Task: estimate the PBEsol ΔSCF on r2SCAN+rVV10 geometries result for a Cl atom (bonded to Si of the surface) of reacted atomic Cl (bonded to the surface, from which CH3 came loose) on amorphous SiO2 with 4.1 Si-CH3 per nm² (coverage 0.69 per nm²) (remark: its lab check passed, but had no case like this; one small patch, and a learned potential made the glass; other products may be lower).
Answer: core-level Cl 2p3/2 binding energy (from the vacuum level of the adsorbate-free surface, calibrated to one measured line) 204.93 eV

Task: estimate the r2SCAN ΔSCF on r2SCAN+rVV10 geometries result for a Cl atom (bonded to Si of the surface; accepting an H bond from N) of reacted SiH2Cl2 (split into ClH4NSi (with NH2 from the slab, with no bond to the surface) and Cl (on Si)) on Si(100)-(2×1) slab with one NH2 at the same end of every dimer in a row and one H at the opposite end (areal coverage of 0.85 per square nanometer) (remark: its lab check passed, but had no case like this; other products may be lower).
Answer: core-level Cl 2p3/2 binding energy (from the vacuum level of the adsorbate-free surface, calibrated to one measured line) 203.43 eV

Task: estimate the RPBE ΔSCF on r2SCAN+rVV10 geometries result for a Cl atom (in ClSi; bonded to Si) of reacted SiH3Cl (split into ClSi (on Ru) and 3 × H (on Ru)) on clean Ru(0001) (areal coverage of 0.99 per square nanometer) (remark: its lab check passed, but had no case like this; other products may be lower).
Answer: core-level Cl 2p3/2 binding energy (from the Fermi level, calibrated to one measured line) 199.16 eV

Q: What does PBEsol ΔSCF on r2SCAN+rVV10 geometries give for a Cl atom (bonded to B; accepting an H bond from O; one of 2 alike) of intact adsorbed BCl3 on non-crystalline HfO2 carrying 6.7 OH per nm² of surface (areal coverage of 0.84 per square nanometer) (remark: its lab check passed, but had no case like this; one small patch, and a learned potential made the glass; a bond of the surface opens)?
A: The core-level Cl 2p3/2 binding energy (from the vacuum level of the adsorbate-free surface, calibrated to one measured line) is 203.95 eV.

Q: What does PBEsol ΔSCF on r2SCAN+rVV10 geometries give for a Cl atom (bonded to Al; accepting 2 H bonds from O; one of 3 alike) of intact adsorbed AlCl3 on hydroxylated α-Al2O3(0001) termination with 15.3 μ-OH/nm² (areal coverage of 0.73 per square nanometer) (remark: its lab check passed, but had no case like this)?
A: The core-level Cl 2p3/2 binding energy (from the vacuum level of the adsorbate-free surface, calibrated to one measured line) is 203.74 eV.

Q: What does PBEsol ΔSCF on r2SCAN+rVV10 geometries give for a Cl atom (bonded to 3 Mo of the surface; one of 2 alike) of the adsorbed product of the step MoO2Cl* → MoO2* + Cl* (earlier: MoO2Cl2 dissociates at its bond to Cl) on clean Mo(110) (areal coverage of 0.89 per square nanometer) (remark: its lab check passed, but had no case like this; the product may have lower forms)?
A: The core-level Cl 2p3/2 binding energy (from the Fermi level, calibrated to one measured line) is 199.48 eV.